Computed values

## HfN2U (#123)
LDA (VWN) results
remark: doubtful: it includes the strain energy of another functional's geometry
formation energy referenced to the Fm-3m phases of UN and HfN: -17.17 meV per atom